Simulation summary

Calculations on cubic intermetallic Cs$_3$Bi in Fm$\bar{3}$m (on the lattice of Rb3Bi) with PBEsol yield a bulk modulus of 16 GPa.
With PET-OMat-S (machine-learned potential), we obtain for TiY2Ge2 in P4/mbm a bulk modulus of 85 GPa.